First-principles data

Task: estimate the DFT (r2SCAN) result for Y₃Pd₂ intermetallic (R3̄) (remark: metallic, and in good metals electrons carry most of the heat).
Answer: carrier thermal conductivity at 300 K according to the Wiedemann–Franz law 3.1 W/(m·K), B/G ratio 7.72, vl 3.58 km/s, transverse sound velocity 1.19 km/s, average sound velocity 1.35 km/s, T_Debye 139 K and minimal lattice thermal conductivity (k_min) 0.39 W/(m·K)

Task: estimate the DFT (r2SCAN) result for MgZn2-type ZrTc₂ (remark: metallic, and in good metals electrons carry most of the heat).
Answer: carrier thermal conductivity at 300 K according to the Wiedemann–Franz law 8.2 W/(m·K), B/G ratio 6.73, vl 5.40 km/s, transverse sound velocity 1.90 km/s, average sound velocity 2.16 km/s, T_Debye 250 K and minimal lattice thermal conductivity (k_min) 0.78 W/(m·K)

Task: estimate the DFT (r2SCAN) result for In5Sn (C2/m) (remark: metallic, and in good metals electrons carry most of the heat).
Answer: κe at 300 K (Wiedemann–Franz, PBEsol) 51 W/(m·K), B/G ratio 3.66, vl 2.85 km/s, transverse sound velocity 1.27 km/s, average sound velocity 1.44 km/s, T_Debye 143 K and minimal lattice thermal conductivity (k_min) 0.33 W/(m·K)

Task: estimate the DFT (r2SCAN) result for Y₂Ni₃Si₅ (yttrium nickel silicide) (Ibam) (remark: metallic, and in good metals electrons carry most of the heat).
Answer: carrier thermal conductivity at 300 K according to the Wiedemann–Franz law 32 W/(m·K), B/G ratio 1.72, vl 6.80 km/s, transverse sound velocity 3.89 km/s, average sound velocity 4.32 km/s, T_Debye 523 K and minimal lattice thermal conductivity (k_min) 1.3 W/(m·K)

Task: estimate the DFT (r2SCAN) result for Sr2AgZn (Amm2) (remark: metallic, and in good metals electrons carry most of the heat).
Answer: carrier thermal conductivity at 300 K according to the Wiedemann–Franz law 30 W/(m·K), B/G ratio 2.40, vl 3.07 km/s, transverse sound velocity 1.59 km/s, average sound velocity 1.78 km/s, T_Debye 167 K and minimal lattice thermal conductivity (k_min) 0.35 W/(m·K)

Task: estimate the DFT (r2SCAN) result for Pd₃S₂ (palladium sulfide) (R32) (remark: metallic, and in good metals electrons carry most of the heat).
Answer: carrier thermal conductivity at 300 K according to the Wiedemann–Franz law 22 W/(m·K), B/G ratio 3.33, vl 4.62 km/s, transverse sound velocity 2.14 km/s, average sound velocity 2.41 km/s, T_Debye 278 K and minimal lattice thermal conductivity (k_min) 0.74 W/(m·K)

Q: What does DFT (r2SCAN) give for ScZrAl intermetallic (P4/nmm) (remark: metallic, and in good metals electrons carry most of the heat)?
A: The carrier thermal conductivity at 300 K according to the Wiedemann–Franz law is 17 W/(m·K), the B/G ratio is 1.77, the vl is 5.90 km/s, the transverse sound velocity is 3.35 km/s, the average sound velocity is 3.73 km/s, the T_Debye is 402 K and the minimal lattice thermal conductivity (k_min) is 0.92 W/(m·K).

Q: What does DFT (r2SCAN) give for ScHfP₂ (scandium hafnium phosphide) (R3̄m) (remark: metallic, and in good metals electrons carry most of the heat)?
A: The carrier thermal conductivity at 300 K according to the Wiedemann–Franz law is 43 W/(m·K), the B/G ratio is 1.51, the vl is 6.01 km/s, the transverse sound velocity is 3.56 km/s, the average sound velocity is 3.94 km/s, the T_Debye is 446 K and the minimal lattice thermal conductivity (k_min) is 1.1 W/(m·K).

Q: What does DFT (r2SCAN) give for BaGa₄ intermetallic (I4/mmm) (remark: metallic, and in good metals electrons carry most of the heat)?
A: The carrier thermal conductivity at 300 K according to the Wiedemann–Franz law is 34 W/(m·K), the B/G ratio is 1.46, the vl is 4.09 km/s, the transverse sound velocity is 2.45 km/s, the average sound velocity is 2.71 km/s, the T_Debye is 286 K and the minimal lattice thermal conductivity (k_min) is 0.63 W/(m·K).

Q: What does DFT (r2SCAN) give for LuRh₃B₂ (lutetium rhodium boride) (P6/mmm) (remark: metallic, and in good metals electrons carry most of the heat)?
A: The carrier thermal conductivity at 300 K according to the Wiedemann–Franz law is 20 W/(m·K), the B/G ratio is 2.02, the vl is 5.95 km/s, the transverse sound velocity is 3.25 km/s, the average sound velocity is 3.62 km/s, the T_Debye is 460 K and the minimal lattice thermal conductivity (k_min) is 1.3 W/(m·K).

Q: What does DFT (r2SCAN) give for YCuAl2 (Cmcm) (remark: metallic, and in good metals electrons carry most of the heat)?
A: The κe at 300 K (Wiedemann–Franz, PBEsol) is 21 W/(m·K), the B/G ratio is 2.00, the vl is 5.74 km/s, the transverse sound velocity is 3.14 km/s, the average sound velocity is 3.51 km/s, the T_Debye is 392 K and the minimal lattice thermal conductivity (k_min) is 0.94 W/(m·K).

Task: estimate the DFT (r2SCAN) result for YPd₂ZnGa₂ intermetallic (P3̄m1) (remark: metallic, and in good metals electrons carry most of the heat).
Answer: carrier thermal conductivity at 300 K according to the Wiedemann–Franz law 29 W/(m·K), B/G ratio 3.94, vl 4.21 km/s, transverse sound velocity 1.84 km/s, average sound velocity 2.07 km/s, T_Debye 237 K and minimal lattice thermal conductivity (k_min) 0.65 W/(m·K)

Task: estimate the DFT (r2SCAN) result for YFeCo3B (P6/mmm) (remark: metallic, and in good metals electrons carry most of the heat).
Answer: κe at 300 K (Wiedemann–Franz, PBEsol) 5.2 W/(m·K), B/G ratio 3.54, vl 5.52 km/s, transverse sound velocity 2.50 km/s, average sound velocity 2.82 km/s, T_Debye 361 K and minimal lattice thermal conductivity (k_min) 1.1 W/(m·K)

Task: estimate the DFT (r2SCAN) result for Ni3Cu (Pm-3m) (remark: metallic, and in good metals electrons carry most of the heat).
Answer: κe at 300 K (Wiedemann–Franz, PBEsol) 320 W/(m·K), B/G ratio 2.34, vl 5.90 km/s, transverse sound velocity 3.08 km/s, average sound velocity 3.44 km/s, T_Debye 465 K and minimal lattice thermal conductivity (k_min) 1.4 W/(m·K)

Task: estimate the DFT (r2SCAN) result for HfRh₆Ga intermetallic (P4/mmm) (remark: metallic, and in good metals electrons carry most of the heat).
Answer: carrier thermal conductivity at 300 K according to the Wiedemann–Franz law 29 W/(m·K), B/G ratio 2.43, vl 5.45 km/s, transverse sound velocity 2.81 km/s, average sound velocity 3.14 km/s, T_Debye 384 K and minimal lattice thermal conductivity (k_min) 1.0 W/(m·K)

Task: estimate the DFT (r2SCAN) result for SrAg₂GaSi (strontium silver gallium silicide) (I4mm) (remark: metallic, and in good metals electrons carry most of the heat).
Answer: carrier thermal conductivity at 300 K according to the Wiedemann–Franz law 48 W/(m·K), B/G ratio 2.03, vl 4.28 km/s, transverse sound velocity 2.33 km/s, average sound velocity 2.60 km/s, T_Debye 281 K and minimal lattice thermal conductivity (k_min) 0.65 W/(m·K)